Relaxed structures from a DFT study of an NbOI2-type monolayer of TaOF2

They can include metastable forms, forms that only their symmetry keeps from distorting, and reference structures, such as a clean host or a free molecule. Many lattices were held, and may come from another functional.

A free-standing sheet (4 F, 2 O and 2 Ta atoms), relaxed in r2SCAN+rVV10:
8
Lattice="3.8251 0 0 0 5.8643 0 0 0 18" pbc="T T F"
F 0.049 0 7.405
F 0.049 2.932 7.649
Ta 0.05 1.333 9
O 1.962 1.434 9
O 1.962 4.431 9
Ta 0.049 4.531 9
F 0.049 2.932 10.351
F 0.049 0 10.595

A free-standing sheet (4 F, 2 O and 2 Ta atoms), relaxed in r2SCAN+rVV10 with the lattice free:
8
Lattice="3.8251 0.0008 0 -0.0011 5.8641 0 0 0 18" pbc="T T F"
F 0.049 0 7.405
F 0.049 2.932 7.648
Ta 0.049 1.333 9
O 1.961 1.434 9
O 1.961 4.431 9
Ta 0.049 4.531 9
F 0.049 2.932 10.352
F 0.049 0 10.595

A free-standing sheet (4 F, 2 O and 2 Ta atoms), relaxed in r2SCAN:
8
Lattice="3.8289 0 0 0 5.8871 0 0 0 18" pbc="T T F"
F 0.049 0 7.406
F 0.049 2.944 7.655
Ta 0.05 1.336 9
O 1.964 1.434 9
O 1.964 4.453 9
Ta 0.049 4.551 9
F 0.049 2.944 10.345
F 0.049 0 10.594

A free-standing sheet (4 F, 2 O and 2 Ta atoms), relaxed in r2SCAN with the lattice free:
8
Lattice="3.8289 0.0008 0 -0.0009 5.8873 0 0 0 18" pbc="T T F"
F 0.049 0 7.406
F 0.049 2.944 7.655
Ta 0.049 1.336 9
O 1.964 1.434 9
O 1.963 4.454 9
Ta 0.049 4.551 9
F 0.049 2.944 10.345
F 0.049 0 10.594

A free-standing sheet (4 F, 2 O and 2 Ta atoms), relaxed in PBEsol:
8
Lattice="3.8326 0 0 0 5.8546 0 0 0 18" pbc="T T F"
F 0.05 0.022 7.445
F 0.049 2.903 7.671
Ta 0.05 1.338 9.037
O 1.966 4.429 8.956
Ta 0.05 4.516 9.029
O 1.966 1.428 9.11
F 0.049 2.952 10.395
F 0.05 5.831 10.62

A free-standing sheet (4 F, 2 O and 2 Ta atoms), relaxed in PBEsol:
8
Lattice="3.8326 0 0 0 5.8546 0 0 0 18" pbc="T T F"
F 0.05 0 7.413
F 0.05 2.927 7.638
Ta 0.05 1.338 9
O 1.966 1.43 9
O 1.966 4.425 9
Ta 0.049 4.516 9
F 0.05 2.927 10.362
F 0.05 0 10.587

A free-standing sheet (4 F, 2 O and 2 Ta atoms), relaxed in PBEsol with the lattice free:
8
Lattice="3.8326 0.0007 0 -0.0013 5.855 0 0 0 18" pbc="T T F"
F 0.05 0 7.413
F 0.049 2.927 7.638
Ta 0.049 1.338 9
O 1.965 1.43 9
O 1.965 4.425 9
Ta 0.049 4.517 9
F 0.049 2.927 10.362
F 0.05 0 10.587

A free-standing sheet (4 F, 2 O and 2 Ta atoms), relaxed in LDA:
8
Lattice="3.8156 0 0 0 5.8103 0 0 0 18" pbc="T T F"
F 0.049 0.021 7.463
F 0.049 2.87 7.686
O 1.957 4.426 8.93
Ta 0.049 1.314 9.039
Ta 0.049 4.461 9.029
O 1.957 1.448 9.126
F 0.049 2.927 10.385
F 0.049 5.775 10.604

A free-standing sheet (4 F, 2 O and 2 Ta atoms), relaxed in LDA:
8
Lattice="3.8156 0 0 0 5.8103 0 0 0 18" pbc="T T F"
F 0.049 0 7.43
F 0.049 2.905 7.651
Ta 0.05 1.331 9
O 1.957 1.427 9
O 1.957 4.383 9
Ta 0.049 4.479 9
F 0.049 2.905 10.349
F 0.049 0 10.57

A free-standing sheet (4 F, 2 O and 2 Ta atoms), relaxed in LDA with the lattice free:
8
Lattice="3.8156 0.0006 0 -0.0015 5.8106 0 0 0 18" pbc="T T F"
F 0.049 0 7.43
F 0.049 2.905 7.651
Ta 0.049 1.331 9
O 1.957 1.427 9
O 1.956 4.384 9
Ta 0.048 4.479 9
F 0.049 2.905 10.349
F 0.049 0 10.57

A free-standing sheet (8 F, 4 O and 4 Ta atoms), loosely relaxed in r2SCAN+rVV10:
16
Lattice="7.6502 0 0 0 5.8643 0 0 0 18" pbc="T T F"
F 0.049 5.833 7.407
F 3.893 5.833 7.407
F 0.051 2.906 7.65
F 3.89 2.906 7.649
Ta 0.058 1.306 9.002
Ta 3.883 1.306 9.002
O 1.971 1.407 8.985
O 5.796 1.407 9.006
O 1.971 4.403 8.998
O 5.796 4.403 9.018
Ta 0.059 4.503 9.002
Ta 3.884 4.503 9.002
F 0.065 2.903 10.354
F 3.877 2.903 10.354
F 0.068 5.837 10.597
F 3.874 5.837 10.597

A free-standing sheet (8 F, 4 O and 4 Ta atoms), loosely relaxed in r2SCAN+rVV10:
16
Lattice="7.6502 0 0 0 5.8643 0 0 0 18" pbc="T T F"
F 3.96 0.11 7.407
F 0.133 3.042 7.407
F 0.134 0.111 7.649
F 3.96 3.042 7.649
Ta 3.96 1.442 9.002
O 2.047 1.579 9.001
O 5.872 1.578 9.004
Ta 0.135 1.712 9.002
Ta 0.135 4.374 9.002
O 2.047 4.511 9.001
O 5.873 4.511 9.003
Ta 3.96 4.644 9.002
F 0.135 0.111 10.354
F 3.959 3.043 10.354
F 3.959 0.11 10.597
F 0.135 3.043 10.597
